Computed values

the gas-phase dissociation ZrO(OH)⁻ → ZrO⁻ + OH
functional: ωB97M-V//ωB97X-D3(BJ)
remark: not checked against measurements
E_diss at 0 K: 5.20 eV

the gas-phase dissociation PCl5⁺ (in loosely held pieces) → PCl4 + Cl⁺
functional: ωB97M-V//ωB97X-D3(BJ)
remark: not checked against measurements
E_diss at 0 K: 6.27 eV